Task: estimate the r²SCAN+U result for RhNiBi₂O₆ in P2₁/c, No. 14.
Answer: Bi 6s partial density of states at the Fermi level per eV per Bi atom 0.072, Bi 6p partial density of states at the Fermi level per eV per Bi atom 0.039, Ni 3d partial density of states at the Fermi level per eV per Ni atom 0.049, Rh 4d partial density of states at the Fermi level per eV per Rh atom 0.92 and O 2p partial density of states at the Fermi level per eV per O atom 0.20

Q: What does r2SCAN meta-GGA give for Al₂PtY in Cmcm, No. 63?
A: The Y 4d partial density of states at the Fermi level per eV per Y atom is 0.55, the Pt 5d partial density of states at the Fermi level per eV per Pt atom is 0.13 and the Al 3p partial density of states at the Fermi level per eV per Al atom is 0.24.